{"compound": "a-InGaZnO₄ cooled at a rate of 3 × 10¹² K/s", "system": "H atom (neighbours Zn at 1.63 Å (which has 3 O), In at 1.83 Å (4 O); nearest O at 2.63 and 2.63 Å) at interstitial H (charge -1; as H on metal; nearest metals Zn at 1.6 Å, In at 1.8 Å, In at 3.4 Å, In at 3.4 Å and Zn at 3.4 Å)", "method": "r2SCAN", "remark": "such values missed their lab check, which had only other elements; a learned potential made the glass; usually not the lowest form at this charge; includes a lasting rearrangement of the glass", "²H C_Q [MHz]": 0.078, "η (EFG)": 0.31}